First-principles data

formula, symmetry, theory, remark, bulk modulus [GPa]
ScCuTe2, P3m1, MACE-MPA-0 (machine-learned potential), -, 57
CoCu3, "Pm-3m, no. 221", DFT-PBE, -, 148
ClMnPZn, "R3m, no. 160", MACE-MPA-0+D3(BJ) (machine-learned potential), not the ground state, 31
Al4PSb2As, Pmm2, PET-OMAD-S (machine-learned potential), -, 61